Calculated properties

When an H atom (neighbours Ga at 1.67 Å (which has 4 O); nearest O at 2.43 and 2.56 Å) at an O vacancy holding one H (charge 0; as H on metal; the missing O was bonded to 1 In, 2 Ga and 1 Zn; nearest metals Ga at 1.9 Å, Zn at 2.1 Å, Ga at 2.5 Å, In at 2.7 Å and Ga at 3.3 Å) in amorphous In-Ga-Zn-O (In:Ga:Zn = 2:3:1) is calculated with r²SCAN (remark: not checked against measurements; a learned potential made the glass; it may ionize in a larger cell; this form is never the stable one in HSE06), the isotropic part of the ¹H hyperfine tensor is 28.6 MHz, the A_min(¹H) (hyperfine principal value of smallest magnitude) is 25.8 MHz, the principal value of A(¹H) with the second-largest magnitude is 26.4 MHz and the ¹H hyperfine interaction along the principal axis of strongest coupling is 33.7 MHz.